Computed values

* beta-Si<sub>3</sub>N<sub>4</sub>, C replacing N complexed with a vacant N site (C<sub>N</sub>–Va<sub>N</sub>), on the N site with 3 Si neighbours at a mean 1.73 Å and the N site with 3 Si neighbours at a mean 1.74 Å, net spin 1 μB at charge +1 and 0 μB at charge 0, in a metastable form at charge +1: HSE (remark: one charge is never the lowest (negative U); one vibration describes it poorly; such values missed their lab check) Huang-Rhys parameter for charge state +1, from the relaxed geometry of charge state 0 28, accepting-mode phonon energy ħΩ for charge state +1, along the +1/0 configuration coordinate 27 meV, Huang-Rhys parameter for charge state 0, from the relaxed geometry of charge state +1 33, accepting-mode phonon energy ħΩ for charge state 0, along the +1/0 configuration coordinate 26 meV, FWHM at 0 K of the luminescence from electron capture by a centre of charge +1 0.47 eV
* β-Ga2O3 in C2/m, S on O's site next to interstitial H, on the O site with 3 Ga neighbours at a mean 1.91 Å, net spin 0 μB at charge +3 and 1 μB at charge +2: HSE (remark: a lower electronic state was found; one charge is never the lowest (negative U); the pair isn't bound at some charges; one vibration describes it poorly; such values missed their lab check) Huang-Rhys parameter for charge state +3, from the relaxed geometry of charge state +2 44, accepting-mode phonon energy ħΩ for charge state +3, along the +3/+2 configuration coordinate 64 meV, accepting-mode phonon energy ħΩ for charge state +2, along the +3/+2 configuration coordinate 36 meV
* monoclinic HfO<sub>2</sub> in P2<sub>1</sub>/c, Al replacing Hf complexed with Al replacing Hf (Al<sub>Hf</sub>–Al<sub>Hf</sub>), net spin 0 μB at charge 0 and 1 μB at charge -1, in a metastable form at charge -1: HISS (remark: a lower electronic state was found; one charge is never the lowest (negative U); one vibration describes it poorly; such values missed their lab check) Huang-Rhys parameter for charge state 0, from the relaxed geometry of charge state -1 62, accepting-mode phonon energy ħΩ for charge state 0, along the 0/-1 configuration coordinate 66 meV, accepting-mode phonon energy ħΩ for charge state -1, along the 0/-1 configuration coordinate 29 meV
* alpha-quartz SiO<sub>2</sub> in P3<sub>2</sub>21, C replacing Si complexed with an interstitial H atom (C<sub>Si</sub>–H<sub>i</sub>), net spin 0 μB at charge +1 and 1 μB at charge 0, in a metastable form at charge +1: r²SCAN (remark: it has rearranged away from the named sites; one charge is never the lowest (negative U); one vibration describes it poorly; such values missed their lab check) Huang-Rhys parameter for charge state +1, from the relaxed geometry of charge state 0 35, accepting-mode phonon energy ħΩ for charge state +1, along the +1/0 configuration coordinate 72 meV, Huang-Rhys parameter for charge state 0, from the relaxed geometry of charge state +1 24, accepting-mode phonon energy ħΩ for charge state 0, along the +1/0 configuration coordinate 77 meV, full width at half maximum of the emission band at 0 K for hole capture at charge 0 0.84 eV